Q: What does PBE give for B2 RhAl (Pm-3m)?
A: The N(E) within ~0.2 eV of E_F is 0.293 states/eV per atom and the Fermi velocity averaged over the Fermi surface is 5.459 10⁵ m/s.

Q: What does PBE+U give for EuZn3Al7 (R-3c)?
A: The net magnetic moment μ is 0.6 Bohr magnetons per atom.

Task: estimate the RPBE result for KTlAl2Cl8 (Cmmm).
Answer: ΔH_f -1.4 eV atom⁻¹

Task: estimate the PBEsol result for PbFCl-type BaFI.
Answer: electron band mass 0.46 m_e